First-principles data

compound	space group	functional	result
NiPd5Au4	P4/mmm	DFT (r2SCAN)	states at Fermi level with spin-orbit coupling 0.55 per eV per atom
C18H6F10	P-1	r²SCAN+rVV10	energy of formation -0.5 eV/atom